We ran a tunnelling model on r2SCAN (VASP, relaxed, force limit: 0.01) on substitutional P on Si site 5 (1 Ti and 4 Si neighbours) in plane 1 of the a-Ti₀.₅₀Si₀.₅₀/Si contact (wide sample 6) and found that its decimal logarithm of the specific contact resistivity in ohm cm² is -9.20.

When Se for Si in plane 4 (site 1, with 1 Ge and 3 Si as neighbours) at a contact of amorphous Ti0.50(Si,Ge)0.50 on Si0.5Ge0.5, sample 2 is calculated with a tunnelling model on r2SCAN (VASP, relaxed), the decimal logarithm of the specific contact resistivity in ohm cm² is -9.42.

We ran a tunnelling model on r2SCAN (VASP, relaxed) on Sb-doped a-Ti₀.₃₃(Si,Ge)0.67/Si₀.₅Ge₀.₅ contact sample 4 (dopant on Si site 1, plane 4, coordination: 1 Ge + 3 Si) and found that its decimal logarithm of the specific contact resistivity in ohm cm² is -9.50.

When B_Si at the a-Ti₀.₅₀(Si,Ge)0.50/Si₀.₅Ge₀.₅ contact (sample 13, plane 2, site 4, nearest neighbours: 2 Ti, 3 Si) is calculated with a tunnelling model on r2SCAN (VASP, relaxed), the decimal logarithm of the specific contact resistivity in ohm cm² is -9.07.